DFT results

Compound & System & Functional & Remark & Result \\
\hline
substitutional Ni on one Si site 4.5 Å below the Si-terminated IrSi(011) surface & cell edges b₀ < a₀ < c₀ & RPBE on rescaled rev-vdW-DF2 geometries & the same calculation in rev-vdW-DF2 missed its lab check on pure metals & Ni-for-Si replacement energy (reference states: ferromagnetic solid for Ni, elemental solid for Si) 2.68 eV \\
S in place of one Si atom 2.5 Å below the Ni/Si-terminated NiSi(111) surface & axes b < a < c & BEEF-vdW on rescaled rev-vdW-DF2 geometries & the same calculation in rev-vdW-DF2 missed its lab check on pure metals & substitutional formation energy E$_f$ (μ_S from gaseous H$_2$S minus H$_2$, μ_Si from bulk solid Si) 1.08 eV; segregation energy relative to the equivalent site 4.9 Å below the surface (negative if this site is favored) 0.01 eV \\
Ti_Ru in RuSi(110) (CsCl type, Ru/Si termination, depth 4.2 Å) & - & RPBE on rescaled rev-vdW-DF2 geometries & the same calculation in rev-vdW-DF2 missed its lab check on pure metals & substitution energy of Ti for Ru relative to bulk Ti and bulk Ru 1.00 eV \\
Si in place of one N atom 4.8 Å below the N-terminated ε-TaN(10-11) surface & - & r2SCAN+rVV10 on rescaled rev-vdW-DF2 geometries & the same calculation in rev-vdW-DF2 missed its lab check on pure metals & substitution energy (Si taken from solid Si, N returned to gaseous NH3 minus 3/2 H2) 5.92 eV \\
stepped Mo(321) slab with one Ga-for-Mo substitution in its topmost atomic plane & - & rev-vdW-DF2 & this method missed its lab check on pure metals & energy change on replacing one molybdenum atom with gallium drawn from gaseous GaH$_3$ less 3/2 H$_2$, the removed atom going to solid molybdenum -3.09 eV; segregation energy relative to the equivalent site 4.0 Å below the surface (negative if this site is favored) -1.57 eV \\
Si-terminated C49-TiSi$_2$(021) with one Ti atom 4.2 Å below the surface replaced by C & axes a < c < b, C relaxes off the site & BEEF-vdW on rescaled rev-vdW-DF2 geometries & the same calculation in rev-vdW-DF2 missed its lab check on pure metals; the real surface would probably be partly covered by its own adatoms & ΔE$_f$(C_Ti) vs. CH$_4$(g) − 2 H$_2$(g) and solid Ti 5.53 eV; segregation energy relative to the equivalent site 4.5 Å below the surface (negative if this site is favored) -0.16 eV \\
O_Rh substitutional defect 3.3 Å beneath the Si-terminated MnP-type RhSi(011) surface & shortest axis b, longest axis c, oxygen relaxes out of the lattice site & rev-vdW-DF2 & this method missed its lab check on pure metals & substitutional formation energy E$_f$ (μ_O from gaseous H$_2$O minus H$_2$, μ_Rh from bulk solid Rh) 2.40 eV \\
Al/Sc-terminated (111) face of Al$_3$Sc with one silver atom substituted at a top-layer aluminum site & - & BEEF-vdW on rescaled rev-vdW-DF2 geometries & the same calculation in rev-vdW-DF2 missed its lab check on pure metals & substitution energy of Ag for Al relative to bulk Ag and bulk Al 0.45 eV; segregation energy relative to the equivalent site 4.9 Å below the surface (negative if this site is favored) 0.00 eV \\
As filling a single Ni vacancy 4.4 Å beneath the δ-Ni$_2$Si(100) surface with Ni termination & cell edges b₀ < a₀ < c₀ & r2SCAN+rVV10 on rescaled rev-vdW-DF2 geometries & the same calculation in rev-vdW-DF2 missed its lab check on pure metals; the clean slab may be magnetic & E$_f$(As_Ni) vs. AsH$_3$(g) − 3/2 H$_2$(g) and FM solid Ni 2.42 eV \\
F in place of one Si atom 4.6 Å below the Si-terminated NiSi2(111) surface & F relaxes off the site & rev-vdW-DF2 & this method missed its lab check on pure metals & reaction energy for substituting F for Si, consuming HF(g) and yielding ½ H$_2$(g) and Si(s) 1.68 eV \\
one Pd dopant at a first-layer Ir lattice site of the Ir(111) slab & - & r2SCAN+rVV10 on rescaled rev-vdW-DF2 geometries & the same calculation in rev-vdW-DF2 missed its lab check on pure metals & substitution energy of Pd for Ir relative to bulk Pd and bulk Ir -0.15 eV; segregation energy relative to the equivalent site 4.4 Å below the surface (negative if this site is favored) -0.58 eV \\
Ni in place of one Al atom 4.7 Å below the Al-terminated θ-CuAl2(001) surface & - & r2SCAN+rVV10 on rescaled rev-vdW-DF2 geometries & the same calculation in rev-vdW-DF2 missed its lab check on pure metals & Ni-for-Al replacement energy (reference states: ferromagnetic solid for Ni, elemental solid for Al) 0.02 eV \\
substitutional F at a site 4.6 Å below the Ru(10$\bar{1}$0) surface & - & BEEF-vdW on rescaled rev-vdW-DF2 geometries & the same calculation in rev-vdW-DF2 missed its lab check on pure metals & reaction energy for substituting F for Ru, consuming HF(g) and yielding ½ H$_2$(g) and Ru(s) 4.32 eV \\
Cu in place of one Si atom in the top plane of the Si-terminated tetragonal MoSi2(112) surface & - & r2SCAN+rVV10 on rescaled rev-vdW-DF2 geometries & the same calculation in rev-vdW-DF2 missed its lab check on pure metals; metastable, as the impurity lies lower away from the site & substitution energy of Cu for Si relative to bulk Cu and bulk Si 0.85 eV; segregation energy relative to the equivalent site 4.4 Å below the surface (negative if this site is favored) -0.94 eV \\
I_Nb in NbSi$_2$(10$\bar{1}$2) (Si-terminated, site depth 0.7 Å) & I displaced from the lattice site after relaxation & rev-vdW-DF2 & this method missed its lab check on pure metals; a host atom moved far off its site & reaction energy for substituting I for Nb, consuming HI(g) and yielding ½ H$_2$(g) and Nb(s) 0.36 eV \\
substitutional B on one Si site 6.1 Å below the Si-terminated CoSi$_2$(111) surface & - & RPBE on rescaled rev-vdW-DF2 geometries & the same calculation in rev-vdW-DF2 missed its lab check on pure metals; the thin clean slab is slightly more stable with its upper planes slid; a whole plane shifted sideways, so it may depend on the slab's size & energy change on replacing one silicon atom with boron drawn from gaseous BH$_3$ less 3/2 H$_2$, the removed atom going to solid silicon 0.63 eV \\
substitutional As on one Al site 5.4 Å below the Al-terminated Al$_3$Ti(110) surface & - & BEEF-vdW on rescaled rev-vdW-DF2 geometries & the same calculation in rev-vdW-DF2 missed its lab check on pure metals & energy change on replacing one aluminum atom with arsenic drawn from gaseous AsH$_3$ less 3/2 H$_2$, the removed atom going to solid aluminum -0.80 eV \\
Si-terminated (112) slab of tetragonal WSi$_2$ with Ru substituted at one Si site 4.4 Å below the surface & Ru displaced from the lattice site after relaxation & BEEF-vdW on rescaled rev-vdW-DF2 geometries & the same calculation in rev-vdW-DF2 missed its lab check on pure metals & substitution energy of Ru for Si relative to bulk Ru and bulk Si 2.39 eV \\
Al/Co-terminated (110) face of CoAl with one nickel atom substituted at a top-layer aluminum site & - & BEEF-vdW on rescaled rev-vdW-DF2 geometries & the same calculation in rev-vdW-DF2 missed its lab check on pure metals & Ni-for-Al replacement energy (reference states: ferromagnetic solid for Ni, elemental solid for Al) 1.70 eV; segregation energy relative to the equivalent site 4.1 Å below the surface (negative if this site is favored) -0.08 eV \\
Cu substituting for one Al atom at a depth of 4.3 Å in Al/Rh-terminated RhAl(110) & - & BEEF-vdW on rescaled rev-vdW-DF2 geometries & the same calculation in rev-vdW-DF2 missed its lab check on pure metals & substitution energy of Cu for Al relative to bulk Cu and bulk Al 1.74 eV \\
N in place of one Ti atom 0.2 Å below the TiN(100) surface & N displaced from the lattice site after relaxation & RPBE on rescaled rev-vdW-DF2 geometries & the same calculation in rev-vdW-DF2 missed its lab check on pure metals; metastable, as the impurity lies over 1 eV lower away from the site & energy change on replacing one titanium atom with nitrogen drawn from gaseous NH$_3$ less 3/2 H$_2$, the removed atom going to solid titanium 6.68 eV \\
N in place of one Ta atom 4.2 Å below the Si-terminated TaSi2(10-12) surface & N relaxes off the site & r2SCAN+rVV10 on rescaled rev-vdW-DF2 geometries & the same calculation in rev-vdW-DF2 missed its lab check on pure metals & energy change on replacing one tantalum atom with nitrogen drawn from gaseous NH$_3$ less 3/2 H$_2$, the removed atom going to solid tantalum 5.28 eV \\
Br_Mo in Mo$_3$Si(110) (Si-terminated, site depth 4.1 Å) & - & BEEF-vdW on rescaled rev-vdW-DF2 geometries & the same calculation in rev-vdW-DF2 missed its lab check on pure metals & reaction energy for substituting Br for Mo, consuming HBr(g) and yielding ½ H$_2$(g) and Mo(s) 4.95 eV \\
V atom occupying an Ru site in amorphous Ru$_{50}$Ta$_{50}$ & mean value over the sites sampled & RPBE on r2SCAN geometries & not checked against measurements; a learned potential made the glass; only 2 sites gave a value & substitutional formation energy referenced to bulk V and bulk Ru 0.17 eV \\